Calculated properties

DD-PBE0 on HSE06 geometries gives Co on In's site in bixbyite In2O3 in Ia-3 (charge 0, spin 2, on the In site with 6 O at a mean 2.18 Å, about S6 symmetry, nucleus: In with 6 O at 2.17 to 2.19 Å, 5.07 Å from the atom with the most spin, mean of 6 alike) a quadrupole coupling eQVzz/h of ¹¹⁵In of 153 MHz and a net spin on the atom (in its Voronoi cell) of 0.000 electrons.
HSE06 on r²SCAN geometries predicts that an O atom (bonded to 1 Ga and 2 Zn; 2.58 Å from the defect) at interstitial H (charge -1; as H on metal; nearest metals Zn at 1.7 Å, In at 2.0 Å, Zn at 2.1 Å, Ga at 2.7 Å and Ga at 3.4 Å) in amorphous InGaZnO<sub>4</sub> quenched at 270 K/ps (remark: such values missed their lab check; a learned potential made the glass; usually not the lowest form at this charge) has a quadrupole coupling C_Q of ¹⁷O of 4.92 MHz.
r2SCAN predicts that an O atom (neighbours Zn at 1.86 Å (which has 4 O), Zn at 1.88 Å (4 O), In at 2.05 Å (5 O); 2.45 Å from the defect) at interstitial H (charge -1; as H on metal; nearest metals In at 1.9 Å, In at 2.1 Å, In at 3.0 Å, Zn at 3.3 Å and Ga at 3.6 Å) in amorphous In-Ga-Zn oxide (In:Ga:Zn = 4:2:3) (remark: not checked against measurements; a learned potential made the glass; usually not the lowest form at this charge; without the cell's charged background, about 0.2 eV higher per unit of positive charge; with the core hole its sign may differ) has an initial-state O 1s binding-energy shift (relative to its element's mean in the defect-free film) of -0.60 eV and an initial-state O 1s binding-energy shift (relative to the same atom without the defect) of -0.41 eV.
r2SCAN predicts that an O atom (bonded to 2 In and 2 Zn; 2.77 Å from the defect) at an O vacancy holding one H (charge -1; as H on metal; the missing O was bonded to 2 In and 2 Zn; nearest metals Zn at 1.9 Å, In at 2.1 Å, In at 2.1 Å, Zn at 2.5 Å and In at 3.2 Å) in amorphous mixed oxide of indium, gallium and zinc in the atomic proportions 5:1:6 (remark: not checked against measurements; a learned potential made the glass; it may ionize in a larger cell; metals trap two of the electrons, and in HSE06 such forms are almost never as stable as charge +1; without the cell's charged background, about 0.2 eV higher per unit of positive charge; with the core hole its sign may differ) has an initial-state O 1s binding-energy shift (relative to its element's mean in the defect-free film) of 0.28 eV and an initial-state O 1s binding-energy shift (relative to the same atom without the defect) of -0.41 eV.
RPBE//r²SCAN+rVV10 gives the etch step (*Ge)SiF3 + F(g) → *Ge• + SiF4(g) (F• breaking the last Si-Ge back bond, from the Si side; once the site has reacted with 2 F2) on Si<sub>0.5</sub>Ge<sub>0.5</sub>(100) 2×1 with a single F bonded to each dimer atom (initial bond lengths at one Si site: Si–F 1.56, 1.59, 1.59 Å, Si–Ge 2.36 Å, cell area 1.22 nm²) (remark: r2SCAN+rVV10 missed its lab check on barriers; its electronic state is in doubt; no saddle was found; one random arrangement of the alloy; semilocal DFT tends to lower or remove radicals' barriers) an overall barrier (largest rise from any state to a later one, desorption included) of 0.00 eV.
ωB97M-V//r²SCAN+rVV10 gives sulfur adatom on amorphous Al<sub>2</sub>O<sub>3</sub> with a surface OH density of 7.2 per nm² (surface concentration 0.90E14 cm-2) (remark: not checked against measurements; one small patch, and a learned potential made the glass; the surface is metastable, as it has a lower form; at best metastable, as a reacted form is lower in r2SCAN+rVV10) an adsorption energy (negative if bound) of -1.54 eV.
PBEsol + dilute-defect thermodynamics gives a Pd<sub>i</sub> center in PdSi (palladium monosilicide) in No. 62 (interstitial void site, not a split interstitial, lowest-energy configuration found) (remark: not checked against measurements) an effective (Arrhenius) formation energy at 300 °C (stoichiometric crystal) of 2.03 eV, an effective (Arrhenius) formation energy at 300 °C (0.2 at.% excess Pd) of 1.22 eV and an effective (Arrhenius) formation energy at 300 °C (0.2 at.% excess Si) of 2.86 eV.
ωB97M-V//ωB97X-D3(BJ) gives gaseous P(OMe)⁻ (anion of: methoxophosphorus) a ground-state spin multiplicity of 2.
binary-encounter-Bethe (BEB) theory on Hartree-Fock orbitals with an ωB97M-V threshold predicts that gaseous SiI(NMe2)2 (name: bis(dimethylamido)iodosilicon) (remark: not checked against measurements) has a total electron-impact ionization cross section at 8 eV of 0.204 Å², a total electron-impact ionization cross section at 10 eV of 0.709 Å², a total electron-impact ionization cross section at 12 eV of 2.12 Å², a total electron-impact ionization cross section at 15 eV of 4.59 Å², a total electron-impact ionization cross section at 20 eV of 9.59 Å² and a total electron-impact ionization cross section at 30 eV of 16.8 Å².
rev-vdW-DF2 gives an ordered monolayer of the thiol C11H24S (R-SH → RS* + ½ H2, R = undecyl) on bare Ag(111) (5.56 molecules per nm², 2 per cell) (remark: this kind of calculation missed its lab check; without the metal adatoms that real thiolates bind) a monolayer thickness (from the uncoated surface's top atom to the molecules', not counting H) of 15.6 Å.
rev-vdW-DF2 on r²SCAN+rVV10 geometries predicts that one H2O molecule in amorphous silicon oxycarbide with 9% C and no H (modelled as Si42C10O64) (at one cell's bottleneck, in a ring of 9 Si and 9 O atoms, centred 2.36 Å from the nearest atom of the undisturbed glass, closest contact H to O 1.71 Å) (remark: not checked against measurements; the glass is a bond-switching model; for the intact gas, which may also react with the glass) has a barrier to permeation (highest point of the easiest path through the glass, relative to the free gas) of 0.15 eV and a barrier to diffusion (highest point of the easiest path through the glass, relative to the lowest site) of 0.91 eV.
harmonic transition-state theory on optB88-vdW//rev-vdW-DF2 predicts that the CH<sub>3</sub>C(CH)(CH<sub>3</sub>)NH<sub>2</sub>* + O* → CH<sub>3</sub>C(C)(CH<sub>3</sub>)NH<sub>2</sub>* + OH* step on the (110) surface of Mo (remark: the same calculation in rev-vdW-DF2 missed its lab check on barriers) has a log10 of the forward rate constant in s⁻¹ (200 °C, per site at unit coverages) of -0.1, a log10 of the forward rate constant in s⁻¹ (300 °C, per site at unit coverages) of 2.2, a log10 of the forward rate constant in s⁻¹ (400 °C, per site at unit coverages) of 3.9 and a log10 of the backward rate constant in s⁻¹ (300 °C, per site at unit coverages) of 7.6.